{"formula": "unsupported 6-cation-layer HfO2 (100) slab cleaved from the monoclinic P21/c phase", "case": "NH-for-O exchange at a coverage of 2 per 27 Å² on each surface", "xc": "r2SCAN+rVV10", "remark": "not checked against measurements; sensitive to the arrangement of H", "abs. face-to-face vacuum-level offset [eV]": 0.00, "IP − IP_bare (each from the bulk valence band edge and averaged over both faces) [eV]": -1.78}
{"formula": "free-standing β-Ga2O3 (001) slab (C2/m phase) with 6 cation layers", "case": "12.2 × 3.0 × 5.8 Å cell setting, 2×1 lateral supercell, uptake of 2 H2O per 37 Å² of each surface", "xc": "r2SCAN on r2SCAN+rVV10 geometries", "remark": "not checked against measurements; sensitive to the arrangement of H", "abs. face-to-face vacuum-level offset [eV]": 0.00}
{"formula": "a free-standing (100) film of 8 cation layers cut from tetragonal (P42/nmc) Hf0.5Zr0.5O2", "case": "indexed on a 3.6 × 3.6 × 5.2 Å cell, Hf and Zr in alternate planes, with 1 × (O replaced by NH) on each face per 37 Å² cell", "xc": "r2SCAN on r2SCAN+rVV10 geometries", "remark": "not checked against measurements; the film left that phase as it relaxed, and what it became depends on the search; sensitive to the arrangement of H", "abs. face-to-face vacuum-level offset [eV]": 0.00}
{"formula": "cubic ZrO2 (111) slab model (space group P-43m, 5 cation layers, no substrate)", "case": "2 H2O(ads) per side per cell, cell area 45 Å²", "xc": "PBEsol on r2SCAN+rVV10 geometries", "remark": "not checked against measurements; the film left that phase as it relaxed, and what it became depends on the search; sensitive to the arrangement of H", "abs. face-to-face vacuum-level offset [eV]": 0.19}